Computed values

r2SCAN meta-GGA predicts that orthorhombic Mn4Pd (Immm) has a computed energy gap of 0.00 eV.
r²SCAN+U predicts that triclinic Ti5W7O20(PO4)8 (P-1) has a computed energy gap of 0.61 eV.
r2SCAN meta-GGA gives the (10-12) surface plane of hexagonal Hf7B10N2 (P-6m2) a specific surface energy of 3.32 J m-2.
r²SCAN+rVV10 gives triclinic Ag5Hf2F13 (P-1) a volume per atom of 12.6 A^3/atom.
r2SCAN meta-GGA predicts that trigonal Ni3CoTe8 (P-3m1) has a mass per unit volume of 7.37 g cm⁻³, an energy relative to competing phases of -3 meV/atom, a cohesive energy (E_coh) of 3.29 eV per atom and a total DOS at the Fermi energy of 0.44 per eV per atom.
r2SCAN meta-GGA predicts that tetragonal ZrCo2Al5 (I4/mmm) (remark: the magnetic order is undecided) has a max. atomic moment of 0.28 Bohr magnetons, a saturation magnetisation μ_0M_s of 0.05 T, an unsigned degree of spin polarisation at EF of 18 % and a lowest energy among non-FM spin configurations, referenced to FM of 3 meV per magnetic atom.
HSE06 hybrid DFT gives AgBi2TaTe2O10 (P-1) a computed direct band gap of 3.97 eV, a computed Eg^SOC of 3.43 eV, a mass per unit volume of 7.35 g cm⁻³ and an energy relative to competing phases of 96 meV/atom.
RPA, on RPBE's structures predicts that the (0001) surface of PtTe (R-3m) (sites: 1) has an O adsorption energy (RPA) of 2.19 eV, an OH adsorption energy (RPA) of 0.99 eV and an adsorption energy difference (O minus OH) in the random phase approximation of 1.19 eV.
HSE06+D3 predicts that orthorhombic GeSi2C3 (Cmc21) has a computed direct band gap of 3.21 eV, a computed Eg^SOC of 3.20 eV, a mass per unit volume of 4.33 g cm⁻³ and an energy relative to competing phases of 108 meV/atom.
r2SCAN meta-GGA gives monoclinic NaAlO2 (Cm) a volume per atom of 12.3 A^3/atom.
r2SCAN meta-GGA gives rhombohedral LuAc2AlO6 (R-3) a volume per atom of 13.3 A^3/atom.
r2SCAN meta-GGA gives the (11-20) surface of Ba23HgSb8(BO3)8 (P3m1) a valence band maximum below the vacuum level of 2.36 eV.